Computed values

* BaAgCl6 (R-3m): LAK computed band-gap energy 0.00 eV
* K2NiF4-type Ca2GeO4 (I4/mmm), +0.5% uniaxial strain along [110]: r²SCAN computed band-gap energy 3.89 eV
* SnGe₂SeTe₂ (#8), uniaxially strained by +1.5% along [010], zero transverse strain: GGA-PBEsol E_strain 1.658 meV/atom, uniaxial normal stress (compression negative) 1.414 GPa
* ordered Ta₀.₅Nb₀.₅Pt₂ (#164): GGA-PBEsol computed band-gap energy 0.00 eV
* Ca₃STe₂ (#164): M06-SX computed direct gap Eg,dir 3.345 eV, hole effective mass mh* harmonically averaged over directions 0.376 m_0
* MnFe₄Pt₃ (#6), +2% (001) biaxial strain, out-of-plane dimension fixed: HSE06 computed band-gap energy 0.00 eV
* Mo₂Ru₃Ni₃ (#187): r²SCAN+rVV10 computed band-gap energy 0.00 eV
* FeO₄ (#15), external pressure of 1.5 GPa: LDA mean atomic volume 10.8 A^3/atom
* Ti₂Rh₂ZnGa (#12): MACE-MPA-0 (machine-learned potential) (remark: without LO-TO splitting) ω_max(Γ) 253 cm⁻¹
* HfZr₂Ge₂ (#156): BLYP density of states within about 0.2 eV of the Fermi energy 0.664 states/eV per atom
* Zn₂HgS₂Te (#44): r²SCAN (remark: doubtful: it includes the strain energy of another functional's geometry) formation energy from the elements -0.61 eV per atom
* LiHg2InSe2S2 (P-4): PBEsol+D3 computed direct gap Eg,dir 0.624 eV
* LiTiRhSn (#216): r²SCAN K0 139 GPa
* FeRhPtAu₅ (#25): GGA-PBEsol isotropic aggregate VP 3.732 km s⁻¹, aggregate shear-wave velocity VS 1.508 km s⁻¹, Debye temperature ΘD from the average sound velocity 202.7 K
* C₁₆H₂₄B₂P₂ (#2), external pressure of 2 GPa: LDA computed direct gap Eg,dir 3.759 eV
* BaBiCuS₃ (#63): r²SCAN (remark: doubtful) average electron effective mass 0.38 m_0
* ZrAlNi₆ (#123): GGA-PBEsol min. optical phonon freq. at Γ (imag. as negative) 137.6 cm⁻¹
* Rb₂TeO₂F₄ (#87), uniaxially strained by -2.25% along [100], zero transverse strain: SevenNet-0 (machine-learned potential) E_strain 0.545 meV/atom, uniaxial normal stress (compression negative) -0.376 GPa
* CsRbNaAs (P63mc), at 4 GPa: GGA-PBEsol mean atomic volume 30.5 A^3/atom
* NiPd₅Si₃ (#119), under uniaxial strain of -0.5% in the [100] direction: r²SCAN length of lattice vector c 16.59 Å, density ρ 8.425 g/cc, nearest-neighbor distance averaged over all atoms 2.410 Å, shortest Si–neighbor distance in the first coordination shell 2.374 Å, largest Si–ligand distance in the first coordination shell 2.500 Å, average transverse strain 0.164 %
* Al₂TeSe₄ (#12): SCAN (remark: doubtful: it includes the strain energy of another functional's geometry) formation energy from the elements -0.71 eV per atom
* Nb₂SbO₇F (#65), (001) plane strained biaxially by -3%: HSE06 (remark: doubtful) hole effective mass mh* harmonically averaged over directions 1.958 m_0
* Ca₂TaIr₄Si₃ (#115): SevenNet-0 (machine-learned potential) K0 166 GPa
* BaRuF₆ (#166): SevenNet-0 (machine-learned potential) mean atomic volume 15.4 A^3/atom
* W3MoGe2Si6 (Pm): GGA-PBEsol density of states within about 0.4 eV of the Fermi energy 0.159 states/eV per atom
* Mg₆S₂Se₃Te (#6): PET-MAD-S 1.6 (machine-learned potential) (remark: without LO-TO splitting) ω_max(Γ) 351 cm⁻¹
* ordered ZnS₀.₅Se₀.₅ (#141): TM computed band-gap energy 0.00 eV
* Fe3Pd2Ni (C2/m), at 9 GPa: WC density of states within about 0.2 eV of the Fermi energy 0.669 states/eV per atom, spin polarisation in the vicinity of the Fermi level -57.33 %, highest spin magnetic moment among all atomic sites 2.752 Bohr magnetons
* Al₄NPAs₂ (#115): r²SCAN mean atomic volume 18.4 A^3/atom
* ordered Mg₀.₅Zn₀.₅S₀.₅Te₀.₂₅Se₀.₂₅ (#6): r²SCAN hole effective mass mh* harmonically averaged over directions 0.498 m_0, median photon energy hν for optical transitions 6.265 eV
* Zr₂NbMoS₈ (#44): r²SCAN+D3(BJ) mean atomic volume 20.6 A^3/atom
* Y₂NiO₄ (#139): r²SCAN average electron effective mass 0.54 m_0